Computed values

Formula  Case  Theory  Remark  Lattice thermal conductivity κL at room temperature for a boundary mean free path of 20 nm [W m-1 K-1]  Lattice thermal conductivity κL at room temperature for a boundary mean free path of 100 nm [W m-1 K-1]  Lattice thermal conductivity κL at room temperature for a boundary mean free path of 1000 nm [W m-1 K-1]
4H-SiC  Zn_C, 4H polytype, hexagonal (h) C site, neutral, 2 unpaired electrons, 1e20 defects/cm³, averaged over directions  HSE06 (partly with r²SCAN force constants) + T-matrix and Boltzmann transport  the same calculation in r2SCAN missed its lab check; leaves out scattering by the defect's spin or reorientation; may not be converged in the phonon mesh; from a small supercell, whose images affect the defect strongly  22.2  41.3  63.3